First-principles data

| Formula | Symmetry | Theory | Shortest distance from In to its first shell of neighbours [Å] | Longest distance from In to its first shell of neighbours [Å] |
|---|---|---|---|---|
| In2BNP2 | Cm | r²SCAN | 2.204 | 2.218 |
| monoclinic In4As2NP | Cm | r²SCAN | 2.228 | 2.568 |